First-principles data

When rhombohedral Pd3Ni3Ag2AuIn6 (#146) is calculated with PET-OMat-S (machine-learned potential), the speed of sound (shear waves, polycrystal) is 1.729 km s⁻¹ and the θ_D from the mean sound velocity is 218.6 K.

When monoclinic IrAgAuZn6 (#8) is calculated with SevenNet-l3i5 (machine-learned potential), the speed of sound (shear waves, polycrystal) is 1.230 km s⁻¹ and the θ_D from the mean sound velocity is 168.2 K.

When monoclinic Sc6Co3As2P (#5) is calculated with DFT-r2SCAN, the speed of sound (shear waves, polycrystal) is 3.430 km s⁻¹ and the θ_D from the mean sound velocity is 441.9 K.

We ran PET-OMAD-S (machine-learned potential) on orthorhombic TaW5As6 (#38) and found that its speed of sound (shear waves, polycrystal) is 2.462 km s⁻¹ and its θ_D from the mean sound velocity is 327.0 K.

We ran DFT-PBEsol on monoclinic CaGaI3 (#12) and found that its speed of sound (shear waves, polycrystal) is 1.219 km s⁻¹ and its θ_D from the mean sound velocity is 119.0 K.

When tetragonal NaAgGa2Se4 (#82) is calculated with SOGGA, the speed of sound (shear waves, polycrystal) is 1.473 km s⁻¹ and the θ_D from the mean sound velocity is 169.5 K.

When orthorhombic Cu2HgGeTe2S2 (#31) is calculated with PET-OMAD-S+D3(BJ) (machine-learned potential), the speed of sound (shear waves, polycrystal) is 1.756 km s⁻¹ and the θ_D from the mean sound velocity is 207.7 K.

We ran PET-MAD-S 1.6 (machine-learned potential) on tetragonal Ga2Mg5Bi (#139) and found that its speed of sound (shear waves, polycrystal) is 2.295 km s⁻¹ and its θ_D from the mean sound velocity is 274.3 K.

When monoclinic HfZr3Ta4Nb4 (#8) is calculated with PET-OMat-S (machine-learned potential), the speed of sound (shear waves, polycrystal) is 1.732 km s⁻¹ and the θ_D from the mean sound velocity is 216.1 K.

We ran DFT-r2SCAN on tetragonal MnCo4Al5 (#123) (remark: doubtful) and found that its speed of sound (shear waves, polycrystal) is 4.188 km s⁻¹ and its θ_D from the mean sound velocity is 607.0 K.

When SrCaZn2O4 (Pmn21) is calculated with MACE-MPA-0 (machine-learned potential), the speed of sound (shear waves, polycrystal) is 3.164 km s⁻¹ and the θ_D from the mean sound velocity is 439.7 K.

We ran PET-OMat-S (machine-learned potential) on monoclinic Zn4SeTeS2 (#8) and found that its speed of sound (shear waves, polycrystal) is 2.403 km s⁻¹ and its θ_D from the mean sound velocity is 279.5 K.

We ran PET-MAD-S 1.6 (machine-learned potential) on monoclinic Cs6K4AgAuBi4 (#12) and found that its speed of sound (shear waves, polycrystal) is 1.116 km s⁻¹ and its θ_D from the mean sound velocity is 106.1 K.

When Fe3CoN4 (P-43m) is calculated with PET-OMat-S (machine-learned potential), the speed of sound (shear waves, polycrystal) is 3.002 km s⁻¹ and the θ_D from the mean sound velocity is 478.3 K.

We ran DFT-PBEsol on monoclinic MgCd3Sn2O8 (#6) and found that its speed of sound (shear waves, polycrystal) is 2.665 km s⁻¹ and its θ_D from the mean sound velocity is 387.6 K.

We ran PET-MAD-S 1.6 (machine-learned potential) on orthorhombic Rb2Na2MgCd3Bi4 (#42) and found that its speed of sound (shear waves, polycrystal) is 1.357 km s⁻¹ and its θ_D from the mean sound velocity is 139.0 K.